{"compound": "FePdSb4(010) slab", "space_group": "P2_1/c", "system": "9.5 Å film", "method": "TM", "remark": "doubtful: the cells may differ in a second way, such as a distortion that only some of them made, so their differences needn't come from the stated change", "average DOS within approximately ±0.2 eV of the Fermi level [states/eV per atom]": 0.591}